[ωB97M-V//ωB97X-D3(BJ)] gaseous MnCp(CO)(OH2), name: aqua(carbonyl)(cyclopentadienyl)manganese (remark: a ground state's spin is unsure): E(triplet) − E(quintet) = 0.07 eV
[ωB97M-V//ωB97X-D3(BJ)] gaseous MoCl(NCMe)2⁺, quintet, rearranged, cation of: bis(acetonitrile)chloromolybdenum: E(triplet) − E(quintet) = 0.53 eV